Computed values

At the r²SCAN+rVV10 level, Fd-3m TiW(100) [bcc (100)] on Fm-3m SrSe(100) shows a shortest distance across of 2.67 Å and an interface dipole of 1.52 eV.
At the r²SCAN+rVV10 level, a Ga (010) contact to 1L-MoS2 shows a unrelaxed work of separation of 0.567 J/m², a spacing of 2.592 Å and a work function of the contact of 4.808 eV.
According to r²SCAN+rVV10 with HSE06 band edges, Im-3m W(111) on R-3m SnSb2Te4(0001) (remark: this method failed a lab check: a barrier's change between two metals on one substrate) has an electron barrier of -0.34 eV and a hole barrier of 0.56 eV.
According to r2SCAN meta-GGA, the largely disordered AlHf/ZrO2 interface (remark: a learned potential made the glass; this method failed its lab check) has an effective work function of 3.635 eV.
At the r²SCAN+rVV10 level, tetragonal LaOF (001) deposited on fcc Cu (100) (remark: an idealized interface; this method failed its lab check) shows an inverse interface capacitance with relaxed ions of 0.8 m²/F and an added equivalent oxide thickness with relaxed ions of 0.3 Å.
At the r²SCAN+rVV10 level, Cr (110) on top of antifluorite-structured Li2O (110) (remark: this method failed a lab check: a work of adhesion's change between two substrates) shows a work of separation of 1.73 J/m², a work of adhesion (at most twice the metal's surface energy) of 1.73 J/m² and a contact angle of 117 degrees.
At the HSE06 hybrid DFT level, S substituting for Si at the Ti5Si3(10-11)/Si(001) interface (1.69×10¹⁴ per cm²) (remark: another sort of site lies lower; the contact is strongly strained; a lone dopant may differ; an idealized interface; the same calculation in r2SCAN failed its lab check) shows a segregation energy (from the interior of Ti5Si3) of -0.46 eV.
According to r²SCAN+rVV10 with HSE06 band edges, a TaC (100) contact to 1L-h-BN has an electron barrier of 1.986 eV and a hole barrier of 3.635 eV.
According to r²SCAN+rVV10 with HSE06 band edges, α-Mg3Sb2 (10-11) deposited on cubic SiC2N4 (111) has a valence offset (film less substrate) of 3.35 eV and a conduction offset (film less substrate) of -1.69 eV.
At the r²SCAN+rVV10 level, Heusler Co2FeSi (100) deposited on rock-salt KH (100) shows a shortest distance across of 1.74 Å and an interface dipole of 3.95 eV.
At the HSE06 + SOC level, the InxGa1−xSb (x = 0.0625)–In0.375Al0.625As0.4375Sb0.5625 heterointerface, strained to GaSb (001) shows an electron barrier from the first layer into the second of 0.180 eV, a hole barrier from the first layer into the second of 0.526 eV, a theoretical first layer's gap of 0.499 eV and a theoretical second layer's gap of 1.206 eV.
At the r²SCAN+rVV10 with HSE06 band edges level, cubic GaSb (100) deposited on h-YInO3 (10-10) shows a valence offset (film less substrate) of 3.35 eV and a conduction offset (film less substrate) of 0.39 eV.
According to r²SCAN+rVV10, cubic CdSe (100) deposited on tetragonal Cu2ZnSiTe4 (001) has a work of separation of 0.96 J/m², a shortest distance across of 2.39 Å and an interface dipole of 0.48 eV.
According to r²SCAN+rVV10, orthorhombic Gd3NbO7 (100) deposited on monoclinic Cu2GeS3 (010) has a work of separation of 1.34 J/m² and a shortest distance across of 1.78 Å.
At the r²SCAN+rVV10 with HSE06 band edges level, cubic RbHgF3 (110) deposited on SiC (110) [F-43m] shows a valence offset (film less substrate) of -1.40 eV and a conduction offset (film less substrate) of -1.40 eV.
At the r²SCAN+rVV10 with HSE06 band edges level, orthorhombic BaSiN2 (010) deposited on pyrochlore La2Zr2O7 (110) shows a valence offset (film less substrate) of 3.11 eV and a conduction offset (film less substrate) of 1.70 eV.